| compound | case | method | remark | adsorption energy, defined as E(adsorbate/surface) − E(surface) − E(free adsorbate) [eV] |
|---|---|---|---|---|
| BH3 on H-terminated Si(111), all top-layer Si dangling bonds capped by H | molecular adsorption, coverage 0.87 nm⁻² | ωB97M-V//r2SCAN+rVV10 | not checked against measurements; counts from the monomer, though the vapour can be largely dimers | -0.65 |
| H2O adsorbed at aminated monoclinic HfO2(001) (bridging NH2: 3.8 nm⁻², bridging OH: 3.8 nm⁻²) | molecular adsorption, coverage 0.95 nm⁻² | rev-vdW-DF2//r2SCAN+rVV10 | not checked against measurements; the surface is metastable, as it has a lower form; at best metastable, as a reacted form is lower in r2SCAN+rVV10 | -0.73 |